Calculated properties

With r²SCAN ΔSCF, we obtain for an In atom (with a share of the trapped electrons; neighbours O at 2.12, 2.14 and 2.34 Å; nearest metal Zn at 2.82 Å; 1.46 Å from the defect) at an O vacancy (charge 0; the missing O was bonded to 2 In and 2 Zn; nearest metals In at 1.5 Å, Zn at 2.3 Å, In at 2.3 Å, Zn at 3.3 Å and Ga at 3.4 Å) in amorphous InGaZnO4 of low density (5.24 g/cm³) (remark: not checked against measurements; a learned potential made the glass) a core-level In 3d binding-energy shift (relative to its element's mean in the defect-free film) of 0.04 eV.